w-aluminium nitride, S-for-N substitution next to a N vacancy, charge 0, atom: S with 4 Al at 2.21 to 2.31 Å, part of the defect; r2SCAN ΔSCF (remark: such values missed their lab check, which had only other elements); S 2p BE shift referenced to the sulfur-on-nitrogen defect with charge +1: -0.58 eV; initial-state S 2p binding-energy shift with respect to the S_N defect with charge +1: -0.43 eV; final-state screening term in ΔE_B(S 2p) relative to S_N(q = +1): -0.15 eV
interstitial H at the coincidence interface of RuAl(110) with Si-terminated 3C-SiC(111), area per solute 1.64 nm², supercell with 13:20 surface cells, rotation angle 16.1°, in-plane strains in SiC of 0.8% and -1.3%; r2SCAN (remark: this method missed its lab check; an idealized interface, with no sites tried inside the SiC; includes a transfer of charge that parted faces wouldn't have); Rice-Wang ΔW_sep per solute, solute retained on the cleaved SiC surface (< 0 embrittling): -1.16 eV; solute-induced change in the work of separation per unit area, with the solute left on the SiC fracture surface: -0.11 J m-2
gaseous Pt(CO)⁻, doublet, anion of: carbonylplatinum; ωB97X-D3(BJ); distance between the platinum and carbon atoms: 1.796 Å
non-crystalline In-Zn oxide of metal composition In:Zn = 1:5, Zn atom (bonded to 4 O at 1.92 to 1.98 Å), defect-free quenched configuration #1; LAK on r2SCAN geometries (remark: such values missed their lab check; a learned potential made the glass); ⁶⁷Zn NQCC (C_Q): 17.2 MHz
bare Ru(0001) versus AlN(0001), with NH2 on three in four of the top Al atoms and NH3 on the rest, initial uptake of bis(ethylcyclopentadienyl)ruthenium with no inhibitor, precursor at 10 Pa; transition-state theory on r2SCAN+rVV10 (no better than guessing on published processes) (remark: this method missed its lab check on sticking probabilities; first steps on ideal surfaces, not a film's selectivity; this approach missed its lab check on selectivity; uptake on AlN may be too low; uptake on Ru(0001) may be too high); orders of magnitude by which uptake on Ru(0001) is faster than on AlN at 150 °C: 36.6; orders of magnitude by which uptake on Ru(0001) is faster than on AlN at 250 °C: 30.5; orders of magnitude by which uptake on Ru(0001) is faster than on AlN at 350 °C: 26.3
one added water molecule (whole or as two hydroxyls) in amorphous In-Zn oxide (In:Zn = 5:1), at a site beside a void where it rests at charge 0 as two hydroxyls, with O bonded to In at 2.17 Å, In at 2.30 Å, In at 2.34 Å, and O bonded to In at 2.17 Å, In at 2.32 Å, In at 2.58 Å; HSE06 (relaxed in HSE06) (remark: a learned potential made the glass; not checked against measurements, and a related check on crystals missed; one site in one model); E(2 OH) − E(intact molecule): -0.32 eV
gas-phase dissociative electron attachment e⁻ + GaCl(NEt2) → GaCl⁻ + NEt2; ωB97M-V//ωB97X-D3(BJ) (remark: not checked against measurements); thermochemical threshold at 0 K: 0.57 eV
amorphous InGaZnO₄ surface at a coverage of 6.9 OH per nm², surface Ga atom (bonded to 4 O, and to F of the adsorbate; 1.5 Å below the adsorbate-free surface's top heavy atom) beside reacted F2 (split into F (on Ga and Zn) and F (on Ga)), θ = 0.86 nm⁻²; PBEsol ΔSCF on r2SCAN+rVV10 geometries (remark: its lab check passed, but had no case like this; one small patch, and a learned potential made the glass; the surface is metastable, as it has a lower form; its calibration, in a metal, may not carry over; other products may be lower); BE(Ga 2p3/2) relative to E_vac of the surface prior to adsorption (single-line experimental calibration): 1122.34 eV
the aqueous cleavage of the Ga-N bond of Ga(OH)2(H2O)-NHGa(OH)2(H2O) (a cluster model of GaN) by Cl⁻, 3 further explicit waters, etchant at 1 mol/L, an alternative to the lowest path found, direct path with no adduct; ωB97M-V/SMD//B3LYP-D4 (remark: this method missed its lab check; the metal has fewer neighbors than in many solids, so may react far more easily than its film; the metal may hold too few waters; ωB97M-V's barriers on metals are below measured ones; forms with a further bridge, which can be much lower, were left out); Gibbs energy of activation at 25 °C taken as the largest increase from the reactants or any preceding minimum: 54.0 kJ/mol
free pair of neutral barium atoms, lowest-energy electronic solution found, vs. two non-interacting atoms; scalar-relativistic PBE0 (remark: not checked against measurements); interatomic potential energy U(r) at r = 2.4 Å: 3.113 eV; interatomic potential energy U(r) at r = 2.6 Å: 1.476 eV; interatomic potential energy U(r) at r = 2.8 Å: 0.700 eV; interatomic potential energy U(r) at r = 3 Å: 0.314 eV; interatomic potential energy U(r) at r = 3.25 Å: 0.071 eV
monoclinic HfO2 (P21/c), B on Hf's site, charge 0, C1 symmetry, local vibrational mode: the highest of 3, mainly a stretch of O-B; r2SCAN (remark: its lab check passed, but had no case like this); harmonic vibrational frequency: 1288 cm^-1; harmonic wavenumber ν̃ after ¹¹B → ¹⁰B isotope substitution of the defect boron atom: 1334 cm^-1; harmonic vibrational frequency with ¹⁸O substituted for ¹⁶O at an O site 1.36 Å from the defect B atom: 1275 cm^-1
gas-phase ion-pair dissociation e⁻ + CaH₂ → CaH⁺ + H⁻ + e⁻; r2SCAN-D4//ωB97X-D3(BJ) (remark: not checked against measurements); thermochemical threshold at 0 K: 7.38 eV
4-formula-unit SrTiO₃ perovskite supercell with 1 La substituted for Sr and 1 Al for Ti, (001) film strained to lattice-match SrRuO₃, minimum-energy configuration among those sampled, P1 space group; PBEsol (remark: not checked against measurements; for one orientation of the dopants); theoretical VBM–CBM gap: 2.02 eV
the gas-phase dissociative electron attachment e⁻ + CoF(OH) → Co(OH) + F⁻; PBE0-D3(BJ)//ωB97X-D3(BJ) (remark: not checked against measurements); thermochemical threshold at 0 K: 2.05 eV
sapphire (aluminium oxide), C-for-O substitution, charge +3, spin 1/2, about C1 symmetry, nucleus: O with 4 Al at 1.85 to 2.00 Å, 2.51 Å from the atom with the most spin; HSE06; spin-up minus spin-down p occupation in the atom's PAW sphere: 0.030 electrons
gaseous InMeEt, name: ethyl(methyl)indium; binary-encounter-Bethe (BEB) theory on Hartree-Fock orbitals with an ωB97M-V threshold (remark: not checked against measurements); total ionisation cross section σ_ion for 50 eV electrons: 12.7 Å²; total ionisation cross section σ_ion for 70 eV electrons: 13.3 Å²; total ionisation cross section σ_ion for 100 eV electrons: 12.8 Å²; total ionisation cross section σ_ion for 200 eV electrons: 10.2 Å²; total ionisation cross section σ_ion for 500 eV electrons: 6.06 Å²; total ionisation cross section σ_ion for 1000 eV electrons: 3.71 Å²
gas-phase reaction HfI4 + Si(OOH)(OSiH3)3 → Hf(OOSi(OSiH3)3)I3 + HI, second reactant: a molecular model of a hydroperoxide; surface modeled: silica; ωB97X-D3(BJ); new H–I bond length in the second product: 1.61 Å; Mayer bond index for the H-I bond formed in the second product: 0.99
the reaction RhH(PF3)4* → RhH(PF3)3* + PF3* on Rh(111); optB88-vdW//rev-vdW-DF2 (remark: this method puts whole depositions too far uphill; an adsorbed state has a lower form, perhaps behind a barrier); ΔE_r (each adsorbed species calculated separately): -2.44 eV
pristine Ru(0001), reaction [C6H5N]H* + Hf(NMe2)4 → [C6H5N]Hf(NMe2)3* + HNMe2 (Hf(NMe2)4 = tetrakis(dimethylamido)hafnium) at a full inhibitor layer of aniline (bound by aniline → C6H6N* + ½ H2; 1.9 per nm²), supercell area 1.57 nm², p_gas = 10 Pa; transition-state theory on rev-vdW-DF2//r2SCAN+rVV10 (remark: not checked against measurements; with estimated vibrations); log10(r_net / s⁻¹) per site at 150 °C, competing reactions neglected: -1.8; log10(r_net / s⁻¹) per site at 250 °C, competing reactions neglected: -2.8; log10(r_net / s⁻¹) per site at 350 °C, competing reactions neglected: -3.4
Si-terminated fluorite CoSi2(111) / 4 atomic planes of bcc W(110) / Si-terminated fluorite CoSi2(111) junction, bottom/middle/top, surface cell ratio 8:15:8, ε_max = 3.4%, in-plane rotation of close-packed rows between adjacent crystals 5° (lower interface), 5° (upper interface), leads co-oriented; PBEsol (remark: the same calculation in r2SCAN missed its lab check; an idealized interface); W_adh between W and the upper CoSi₂ slab: 3.88 J m-2
c-boron monophosphide, H-for-P substitution, 1 x 10^20 uncharged defects per cm³, hydrogen relaxed away from the ideal site; HSE06 (partly with r2SCAN force constants) + T-matrix and Boltzmann transport (remark: the same calculation in r2SCAN missed its lab check; from a small supercell, whose images affect the defect strongly); mean phonon relaxation rate due to defect scattering at 1.5 THz: 0.25 ns⁻¹; mean phonon relaxation rate due to defect scattering at 2 THz: 0.81 ns⁻¹; mean phonon relaxation rate due to defect scattering at 3 THz: 4.7 ns⁻¹; mean phonon relaxation rate due to defect scattering at 4 THz: 19 ns⁻¹; mean phonon relaxation rate due to defect scattering at 6 THz: 160 ns⁻¹; mean phonon relaxation rate due to defect scattering at 8 THz: 160 ns⁻¹
amorphous indium gallium zinc oxide with an atomic ratio of In:Ga:Zn = 4:2:3, Ga atom (bonded to 4 O; 3.66 Å from the defect) at an O vacancy holding two H (charge 0; as two H on metals; the missing O was bonded to 3 In; nearest metals In at 1.9 Å, In at 2.2 Å, In at 2.3 Å, Zn at 2.9 Å and Zn at 3.2 Å); HSE06 on r2SCAN geometries (remark: such values missed their lab check; a learned potential made the glass); ⁷¹Ga quadrupole coupling C_Q (eQV_zz/h): 17.3 MHz
amorphous SiO2 with 4.1 OH per nm², carrying the product of O-H* + Mo(PhEt)2 → O-Mo(PhEt)(PhEt·H)*, H2 adsorbed, supercell area 1.45 nm², p_gas = 10 Pa; transition-state theory on HSE06-D3(BJ)//r2SCAN+rVV10 (remark: not checked against measurements; one patch of a glass that a learned potential made; the precursor's own reaction is doubtful; the slab has a lower form); base-10 logarithm of the equilibrium fractional coverage of the intact adsorbate at 250 °C, without reactions: -7.5
zincblende indium(III) phosphide (F4̄3m, No. 216), interstitial Li, +1 charge state, 1 × 10²⁰ defects per cm³, excluding phonon scattering by free carriers; PBEsol (partly with r2SCAN force constants) + T-matrix and Boltzmann transport (remark: the same calculation in r2SCAN missed its lab check on dopants that give free carriers; the defect's scattering is probably a little low); LTC at 300 K with the defect modelled as massless and altering only the interatomic force constants: 34.8 W/(m K)
clean RuAl(110), O atom (bonded to C and Si, and to Ru of the surface) of intact adsorbed SiMe3(OMe), θ = 1.00 nm⁻²; r2SCAN+rVV10 (remark: at best metastable, as a reacted form is lower); d(O–C): 1.43 Å; d(O–Si): 1.70 Å; d(O–Ru_surf): 2.34 Å; z coordinate relative to the highest non-hydrogen atom of the slab without adsorbate: 2.4 Å
molybdenum (Im3̄m, No. 229), freestanding 1.12 nm (110) film, slab of 5 atomic layers, ordered F adlayer (7.1 atoms/nm²) on the top surface, 300 K, transport along [001]; RPBE on rescaled r2SCAN geometries (remark: not checked against measurements); ballistic conductance normalised to width: 15.0 G₀/nm; ballistic conductance per unit cross-sectional area: 1.03 ×10¹⁵ S/m²; ballistic conductance per unit area relative to bulk: 0.829; conductivity relative to bulk at the same constant relaxation time: 0.631; ballistic conductance normalized to the clean-film value in the same crystallographic direction: 0.757
amorphous MoO₃ with an OH density of 4.1 nm⁻², as a model of native Mo oxide, reaction O-H* + HfCp2Cl2 → O-Hf(C5H5)2Cl* + HCl (HfCp2Cl2 = dichlorobis(cyclopentadienyl)hafnium), cell footprint 1.46 nm²; optB88-vdW//r2SCAN+rVV10 (remark: r2SCAN+rVV10 missed its lab check on barriers; from a constrained structure, not a true saddle; one patch of a glass that a learned potential made); activation barrier from the adsorbed state: -0.07 eV; E_TS − E(separated reactants): -1.24 eV
Cl replacing Si at the (112)[11̄0] STGB in C11b MoSi₂, replacing the least crowded silicon atom, one solute atom for every 0.82 nm²; r2SCAN (remark: not checked against measurements); segregation energy E_seg (zero: solute substituting in bulk MoSi₂, negative: bound): -1.04 eV
beta-trisilicon tetranitride, antisite N on the Si sublattice, net spin moment: 1 μB for charge -4, 0 μB for charge -5; HSE06 (remark: one charge is never the lowest (negative U); the same atoms are lower as another defect; an unsure charge correction; such values missed their lab check); structural relaxation energy of the q = -4 state from the atomic positions of the q = -5 state: 1.49 eV; dimensionless Huang–Rhys coupling constant S for the defect relaxing in charge state -4 from its charge -5 geometry: 35; effective mode energy in charge state -4, one-dimensional -4/-5 configuration coordinate: 39 meV; structural relaxation energy of the q = -5 state from the atomic positions of the q = -4 state: 1.35 eV; dimensionless Huang–Rhys coupling constant S for the defect relaxing in charge state -5 from its charge -4 geometry: 28; effective mode energy in charge state -5, one-dimensional -4/-5 configuration coordinate: 44 meV
OH-terminated amorphous Ta₂O₅ (4.7 OH nm⁻²), band of the O-H stretch of OH bonded to Ta (3 modes per cell), cell covering 1.3 square nanometres; rev-vdW-DF2 (remark: not checked against measurements; one small patch, and a learned potential made the glass); surface-normal component of the infrared intensity per cell: 180 km/mol
gas-phase reaction Be(OEt)2 → BeH(OEt) + MeCHO; ωB97M(2)//PBE0-D3(BJ) (remark: not checked against measurements); ΔH_298K for the reaction: 192.3 kJ/mol
amorphous indium gallium zinc oxide with an atomic ratio of In:Ga:Zn = 3:1:2, In atom (bonded to 5 O; to 6 O without the defect; 3.59 Å from the defect) at an O vacancy (charge +2; the missing O was bonded to 3 In and 1 Zn; nearest metals Zn at 1.9 Å, In at 2.3 Å, In at 2.4 Å, In at 2.6 Å and In at 3.4 Å); r2SCAN (remark: not checked against measurements; a learned potential made the glass; includes a lasting rearrangement of the glass; without the cell's charged background, about 0.2 eV higher per unit of positive charge; with the core hole its sign may differ); ΔE_B(In 1s, initial state) with respect to the pristine-film In average: 0.10 eV; change in the atom's initial-state In 1s binding energy on introducing the defect: -0.05 eV